Formula	Symmetry	System	Functional	Remark	Result
Al(Me-amd)(CH3)* → Al(CH3)* + Me-amd* on Al/Rh-terminated RhAl(110)	-	Me-amd: N,N'-dimethylacetamidinate	rev-vdW-DF2	this method missed its lab check	Ea from the adsorbed reactant 0.34 eV
amorphous In-Ga-Zn oxide (In:Ga:Zn = 10:1:1)	-	O atom (bonded to 3 In and 1 Ga; 3.47 Å from the defect) at interstitial H (charge -1; as H on metal; nearest metals In at 1.8 Å, In at 2.1 Å, In at 2.9 Å, In at 2.9 Å and In at 3.2 Å)	LAK on r²SCAN geometries	such values missed their lab check; a learned potential made the glass; usually not the lowest form at this charge	nuclear quadrupole coupling constant C_Q of ¹⁷O 2.81 MHz
amorphous In-Ga-Zn oxide (In:Ga:Zn = 1:2:1)	-	Ga atom (bonded to 4 O; 3.52 Å from the defect) at an O vacancy (charge 0; the missing O was bonded to 2 Ga and 1 Zn; nearest metals Ga at 1.5 Å, Ga at 1.6 Å, Zn at 2.1 Å, Zn at 3.4 Å and Ga at 3.5 Å)	DFT (r2SCAN)	such values missed their lab check; a learned potential made the glass	⁷¹Ga quadrupole coupling C_Q (eQV_zz/h) 20.3 MHz; asymmetry ηQ of the quadrupole coupling tensor 0.71
V_O+SH near the interface of amorphous Al2O3 on amorphous InGaZnO4	-	0.6 Å into the a-Al2O3 from interface 1	DFT (r2SCAN)	one site in one model; one charge is only metastable; the glass itself may hold the carrier; the passivant doesn't stay bonded at the defect; the same calculation in HSE06 missed its lab check	thermodynamic charge-state transition energy (+3/+2) measured from the valence band top of amorphous InGaZnO4 1.65 eV
am-InGaZnO4	-	O atom (bonded to 1 In, 1 Ga and 1 Zn; 3.90 Å from the defect) at an O vacancy holding one H (charge +1; as H on metal; the missing O was bonded to 3 In; nearest metals In at 2.0 Å, In at 2.1 Å, In at 2.3 Å, Zn at 3.1 Å and In at 3.1 Å)	DFT (r2SCAN)	such values missed their lab check; a learned potential made the glass	nuclear quadrupole coupling constant C_Q of ¹⁷O 4.30 MHz; asymmetry ηQ of the quadrupole coupling tensor 0.51
scission of surface-bound CCCHCCHCC into surface-bound CCHCCHCC and a carbon adatom on Ru(10-15)	-	-	harmonic transition-state theory on r²SCAN+rVV10//rev-vdW-DF2	the same calculation in rev-vdW-DF2 missed its lab check on barriers; the barrier may be too low, as DFT didn't follow the whole path	log10(kf/s⁻¹) at 200 °C 0.1; log10(kf/s⁻¹) at 300 °C 2.3; log10(kf/s⁻¹) at 400 °C 3.8; log10 of the reverse rate constant in s⁻¹ at 300 °C, per site at unit coverages -0.7
TiB2	P6/mmm	Ni on Ti's site	RPBE on r²SCAN geometries	not checked against measurements; may not be converged with the cell's size	defect formation energy of dissolved Ni, chemical potentials fixed by bulk Ni and bulk Ti 4.37 eV
free-standing (111) slab of polar orthorhombic (Pca21) Hf0.5Zr0.5O2 with 5 cation layers	-	polar axis along c, alternating Hf/Zr layers, 1 extra O per 45 Å² on each face, bound as peroxide	r²SCAN+rVV10	not checked against measurements	ratio of mid-film to bulk polar displacement along the bulk polar direction 75 %; magnitude of the in-plane relative cation–anion displacement in the middle of the slab 0.218 angstrom; polar displacement Δz (cation minus anion) in the central layers of the slab, toward the positive surface 0.062 angstrom
formation of the ZrH⁺/H⁻ ion pair in electron collisions with free ZrH2 molecules	-	-	B2GP-PLYP-D3(BJ)//ωB97X-D3(BJ)	not checked against measurements	thermochemical threshold at 0 K 8.99 eV
the reaction SiHI3* → SiI3* + H* on Si-terminated NiSi2(111)	-	-	harmonic transition-state theory on r²SCAN+rVV10//rev-vdW-DF2	the same calculation in rev-vdW-DF2 missed its lab check on barriers	log10(kf/s⁻¹) at 200 °C 7.6; log10(kf/s⁻¹) at 300 °C 8.6; log10(kf/s⁻¹) at 400 °C 9.2; log10 of the reverse rate constant in s⁻¹ at 300 °C, per site at unit coverages -1.6; reactive sticking coefficient at 300 °C (log10) -3.2
the Σ3 (22-1)/(001)[1-10] asymmetric tilt grain boundary in fcc Ag	-	-	DFT (r2SCAN)	not checked against measurements	work of separation relative to the crystal's relaxed free surfaces 1.68 J/m²; perfect-crystal cleavage energy for the planes of the boundary 2.05 J/m²
H3O⁺-assisted HF attack on SiH3–OSiH3 (molecular model of hydrogen silsesquioxane) in water with cleavage of the Si–O bond	-	3 extra explicit H2O, [preassociated etchant] = 1 M, associative mechanism	DLPNO-CCSD(T)/CBS//B3LYP-D4 plus ωB97M-V/SMD solvation	this method missed its lab check; in ωB97M-V/SMD it lies below a neighboring minimum, so is no barrier from that side	ΔG_TS1 vs. isolated reactants (Si–F bond making plus 2 H transfers, T = 25 °C) 62.2 kJ mol⁻¹; Gibbs free energy change from the isolated reactants to the second transition state (hydrogen transfer) at 25 °C 54.9 kJ mol⁻¹
reaction H2O2 + Ga(OH)2(OGaF2(H2O))(H2O) → GaF2(OOH)(H2O) + Ga(OH)3(H2O) in water	-	in pure water, 1 M undissociated molecules, continuum solvation only	ωB97M-V/SMD//B3LYP-D4	checked against only a few measurements	Gibbs free energy of reaction at 25 °C 51.9 kJ mol⁻¹; ΔrE (electronic) 66.7 kJ mol⁻¹
neutral Si atom interacting with a neutral Sr atom in vacuum	-	lowest state found, V(r)/(Z_1Z_2e²/4πε_0r)	scalar-relativistic r²SCAN	not checked against measurements	ratio of the interatomic potential to the unscreened nuclear Coulomb repulsion at 1.1 Å 0.0111; ratio of the interatomic potential to the unscreened nuclear Coulomb repulsion at 1.2 Å 0.00808; ratio of the interatomic potential to the unscreened nuclear Coulomb repulsion at 1.3 Å 0.00582; ratio of the interatomic potential to the unscreened nuclear Coulomb repulsion at 1.4 Å 0.00417; ratio of the interatomic potential to the unscreened nuclear Coulomb repulsion at 1.5 Å 0.00298; ratio of the interatomic potential to the unscreened nuclear Coulomb repulsion at 1.6 Å 0.00212
3-hexyne adsorbed on amorphous SiO2 with 4.1 Si-CH3 per nm²	-	molecular adsorption, coverage 0.69 nm⁻²	r²SCAN+rVV10	not checked against measurements; one small patch, and a learned potential made the glass; at best metastable, as a reacted form is lower in r2SCAN+rVV10	adsorption energy (negative if bound) -0.66 eV
CH2C(O)CHNCH(ads) → CH2C(O)CHNC(ads) + H(ads) on the Cu(111) surface	-	-	RPBE//rev-vdW-DF2	not checked against measurements	energy change of the surface reaction, each species adsorbed on its own 0.25 eV
BuOH adsorbed on bare W(110)	-	molecular adsorption, coverage 0.88 nm⁻²	vdW-DF2	-	shortest bond length between an O atom of the adsorbate and an W atom of the surface 2.32 angstrom
gas-phase reaction [GaCl2(NEtMe)]2 → 2 GaCl2(NEtMe)	-	-	a collision-limit estimate on ωB97M-V//PBE0-D3(BJ)	not checked against measurements	upper limit of log10 k∞ (k∞ in s⁻¹) at 200 °C -5.1; upper limit of log10 k∞ (k∞ in s⁻¹) at 300 °C -0.5; upper limit of log10 k∞ (k∞ in s⁻¹) at 400 °C 2.7
In3AlAs4	P-43m	Sb on As's site, an ordered alloy, with the pure elements as reservoirs	r²SCAN+rVV10 with HSE06 band edges	not checked against measurements	formation energy for EF in the middle of the band gap 0.60 eV; stable charge state q at midgap EF 0.00 e
the reaction Al(CH3CH(CH2)CH3)F2* → Al(CH3CH(CH2)CH3)F* + F* on Al/Co-terminated CoAl(110)	-	-	RPBE//rev-vdW-DF2	-	Ea from the adsorbed reactant 0.57 eV; energy of the activated complex relative to the reactant in the gas phase -0.16 eV
am-Ga2O3	-	O atom (neighbours Ga at 1.85 Å (which has 4 O), Ga at 1.86 Å (4 O), Ga at 1.91 Å (3 O); 2.91 Å from the defect) at an O vacancy holding one H (charge 0; as H on metal; the missing O was bonded to 3 Ga; nearest metals Ga at 1.8 Å, Ga at 2.0 Å, Ga at 2.2 Å, Ga at 3.2 Å and Ga at 3.3 Å)	HSE06 on r²SCAN geometries	a learned potential made the glass; this form is never the stable one in HSE06	s-channel spin population in the atom's projector augmented-wave sphere 0.011 electrons; on-site p spin magnetisation within the PAW radius 0.037 electrons
a shorted capacitor of polar (Pca21) Hf0.5Zr0.5O2 (001) between Ir(001) electrodes	-	8 cation planes thick, ordered alloy, fcc Ir strained to fit the film, abrupt single-domain model, polarization counted from cubic fluorite	r²SCAN+rVV10	not checked against measurements; the electrode is strained by up to 7.4%; an electrode reconstructed	film-center-to-bulk ratio of out-of-plane polarization 113 %
polar Pca2₁ phase of Hf0.5Zr0.5O2 with 6.25 cat.% Gd and compensating vacancies on 1.56% of O sites	-	film orientation (001), biaxial strain -1%, one Hf15Zr15Gd2O63 SQS, switching path: uniform, via Pbcm, oxygen through the cation planes	DFT (PBEsol)	the same calculation in r2SCAN+rVV10 missed its lab check; real films switch at far lower fields	intrinsic coercive field for forward switching, from the steepest slope of the energy path 17.7 MV/cm; intrinsic switching field from the maximum slope of the energy path, backward 17.1 MV/cm
amorphous oxide with a metal composition of In:Ga:Zn = 4:1:1	-	O atom (bonded to 3 In and 1 Ga; 2.70 Å from the defect) at interstitial H (charge -1; as a hydroxyl; nearest metals In at 2.4 Å, In at 2.4 Å, In at 2.5 Å, In at 2.9 Å and Ga at 3.0 Å)	DFT (r2SCAN)	such values missed their lab check; a learned potential made the glass; metals trap two of the electrons, and in HSE06 such forms are almost never as stable as charge +1; includes a lasting rearrangement of the glass	nuclear quadrupole coupling constant C_Q of ¹⁷O 2.24 MHz; asymmetry ηQ of the quadrupole coupling tensor 0.79